CaMg2S3 (space group Immm, no. 71), (010) surface plane, film thickness 13.5 Å
functional: LDA
E_vac − E_CBM: 2.46 eV

Bi2SSe2, atomically thin sheet
functional: HISS
remark: doubtful
E_vac − E_CBM: 5.33 eV

CsIF (space group I4/mmm), (110) surface, 9.3 Å film
functional: HSE06
E_vac − E_CBM: 2.60 eV

FrPbCO3F (space group P-6m2), (11-20) surface, 5.4 Å film
functional: r2SCAN+rVV10
E_vac − E_CBM: 1.41 eV

ScAgP2Se6 (space group P-31c, no. 163), atomically thin sheet, 3 layers thick
functional: r2SCAN+D3(BJ)-ATM
E_vac − E_CBM: 4.06 eV

InAlAsSb (space group Pmn21), (110) surface, 7.5 Å film
functional: r2SCAN
E_vac − E_CBM: 3.74 eV

Ba2PbF6 (space group Immm, no. 71), (100) surface plane, film thickness 4.3 Å
functional: PBEsol
E_vac − E_CBM: 0.96 eV

Li2ZrO3 (space group Cmmm), (010) surface, 9.5 Å film
functional: HSE12s
E_vac − E_CBM: 1.66 eV

Y2AsSb, (11-20) film, about 8 Å thick (on the ordered crystal's own axes), with Lu for the outermost Y
functional: HSE06
E_vac − E_CBM: 3.93 eV

KBiSTe (space group R3m), (11-20) surface, 4.3 Å film
functional: HSE06
E_vac − E_CBM: 2.27 eV

LaHBr2 (space group P63/mmc, no. 194), atomically thin sheet, 1L
functional: HSE06+D3
E_vac − E_CBM: 2.69 eV

ZnMoN2 (space group P63mc, no. 186), (11-20) surface plane, film thickness 4.3 Å
functional: HSE06
E_vac − E_CBM: 4.43 eV

CsBi2F7 (space group Cmmm, no. 65), (100) surface plane, film thickness 14.5 Å
functional: r2SCAN+SOC
E_vac − E_CBM: 3.71 eV

NbS2F2 (space group P-1, no. 2), atomically thin sheet, 1L
functional: r2SCAN+D3(BJ)
E_vac − E_CBM: 3.80 eV

Ga2SeS (space group P-3m1), sheet, 3 layers
functional: HSE06@PBE
remark: doubtful
E_vac − E_CBM: 3.44 eV

InAl4P2As3 (space group Imm2), (100) surface, 8.0 Å film
functional: PBEsol
E_vac − E_CBM: 4.31 eV